{"compound": "Sc2CuSi3", "space_group": "P-6m2", "system": "spin-orbit: if heavy", "method": "anisotropic Eliashberg theory in r2SCAN", "r2SCAN superconducting critical temperature from the anisotropic Eliashberg equations with any spin–orbit coupling (SOC) correction applied [K]": 0.4}
{"compound": "Ti", "space_group": "R3̄m, #166", "system": "spin-orbit: if heavy", "method": "anisotropic Eliashberg theory in r2SCAN", "r2SCAN superconducting critical temperature from the anisotropic Eliashberg equations with any spin–orbit coupling (SOC) correction applied [K]": 9.4}
{"compound": "ScZrTc4", "space_group": "P-3m1", "system": "spin-orbit: if heavy", "method": "anisotropic Eliashberg theory in r2SCAN", "r2SCAN superconducting critical temperature from the anisotropic Eliashberg equations with any spin–orbit coupling (SOC) correction applied [K]": 14.1}
{"compound": "Tc₅Si₃", "space_group": "P6₃/mcm, #193", "system": "spin-orbit: if heavy", "method": "anisotropic Eliashberg theory in r2SCAN", "r2SCAN superconducting critical temperature from the anisotropic Eliashberg equations with any spin–orbit coupling (SOC) correction applied [K]": 1.5}
{"compound": "Y₃CN", "space_group": "Imm2, #44", "system": "spin-orbit: if heavy", "method": "anisotropic Eliashberg theory in r2SCAN", "r2SCAN superconducting critical temperature from the anisotropic Eliashberg equations with any spin–orbit coupling (SOC) correction applied [K]": 0.0}
{"compound": "Al7B18", "space_group": "R-3m", "system": "spin-orbit: if heavy", "method": "anisotropic Eliashberg theory in r2SCAN", "r2SCAN superconducting critical temperature from the anisotropic Eliashberg equations with any spin–orbit coupling (SOC) correction applied [K]": 3.6}
{"compound": "LiMgCoB6", "space_group": "Pmma", "system": "spin-orbit: if heavy", "method": "anisotropic Eliashberg theory in r2SCAN", "r2SCAN superconducting critical temperature from the anisotropic Eliashberg equations with any spin–orbit coupling (SOC) correction applied [K]": 2.1}
{"compound": "NbZrN", "space_group": "P4/nmm, #129", "system": "spin-orbit: if heavy", "method": "anisotropic Eliashberg theory in r2SCAN", "r2SCAN superconducting critical temperature from the anisotropic Eliashberg equations with any spin–orbit coupling (SOC) correction applied [K]": 8.6}
{"compound": "V₄TiC₄", "space_group": "C2/m, #12", "system": "spin-orbit: if heavy", "method": "anisotropic Eliashberg theory in r2SCAN", "r2SCAN superconducting critical temperature from the anisotropic Eliashberg equations with any spin–orbit coupling (SOC) correction applied [K]": 0.0}
{"compound": "MoNb₂Zr₃O", "space_group": "Fd3̄m, #227", "system": "spin-orbit: if heavy", "method": "anisotropic Eliashberg theory in r2SCAN", "r2SCAN superconducting critical temperature from the anisotropic Eliashberg equations with any spin–orbit coupling (SOC) correction applied [K]": 1.4}
{"compound": "alpha-V₃S", "method": "anisotropic Eliashberg theory in r2SCAN", "r2SCAN superconducting critical temperature from the anisotropic Eliashberg equations with any spin–orbit coupling (SOC) correction applied [K]": 4.8}
{"compound": "Ga₅Zn₅Mo₄", "space_group": "Cmmm, #65", "system": "spin-orbit: if heavy", "method": "anisotropic Eliashberg theory in r2SCAN", "r2SCAN superconducting critical temperature from the anisotropic Eliashberg equations with any spin–orbit coupling (SOC) correction applied [K]": 2.7}